Simulation summary

crystal, symmetry, functional, result
monoclinic Sc4AsSeS2, P2/m, r2SCAN, ε_2^inter(3 eV) 4.6; ε_2^inter(5 eV) 7.2
Ti4Ta2Si3C3, C2/c, r2SCAN, ε_2^inter(0.5 eV) 26; ε_2^inter(0.75 eV) 24; ε_2^inter(1 eV) 23; ε_2^inter(1.25 eV) 22; ε_2^inter(1.5 eV) 26; ε_2^inter(2 eV) 16
hexagonal CuNi3Nb2, P63/mmc, r2SCAN, ε_2^inter(0.5 eV) 113; ε_2^inter(0.75 eV) 79; ε_2^inter(1 eV) 64; ε_2^inter(1.25 eV) 55; ε_2^inter(1.5 eV) 44; ε_2^inter(2 eV) 28
hexagonal Sn2ZnAuSr2, P-6m2, r2SCAN, ε_2^inter(3 eV) 5.6; ε_2^inter(5 eV) 5.6
monoclinic IrMg3Ca, P21/m, r2SCAN, ε_2^inter(0.5 eV) 82; ε_2^inter(0.75 eV) 53; ε_2^inter(1 eV) 40; ε_2^inter(1.25 eV) 30; ε_2^inter(1.5 eV) 19; ε_2^inter(2 eV) 12
Ca2PdSi, Amm2, r2SCAN, ε_2^inter(0.5 eV) 9.6; ε_2^inter(0.75 eV) 7.2; ε_2^inter(1 eV) 7.5; ε_2^inter(1.25 eV) 12; ε_2^inter(1.5 eV) 17; ε_2^inter(2 eV) 14
LaTiB4, P6/mmm, r2SCAN, ε_2^inter(3 eV) 13; ε_2^inter(5 eV) 9.3
SnNbS2, P-6m2, r2SCAN, ε_2^inter(3 eV) 17; ε_2^inter(5 eV) 15
trigonal PtCo2Sb6, P-31m, r2SCAN, ε_2^inter(0.5 eV) 39; ε_2^inter(0.75 eV) 18; ε_2^inter(1 eV) 16; ε_2^inter(1.25 eV) 16; ε_2^inter(1.5 eV) 23; ε_2^inter(2 eV) 34
Rh2ZnAl8, C2/m, r2SCAN, ε_2^inter(3 eV) 23; ε_2^inter(5 eV) 8.5
Pd4AgP, C2/c, r2SCAN, ε_2^inter(0.5 eV) 70; ε_2^inter(0.75 eV) 41; ε_2^inter(1 eV) 32; ε_2^inter(1.25 eV) 24; ε_2^inter(1.5 eV) 18; ε_2^inter(2 eV) 16
orthorhombic GaRh2La2, Cmce, r2SCAN, ε_2^inter(3 eV) 16; ε_2^inter(5 eV) 7.2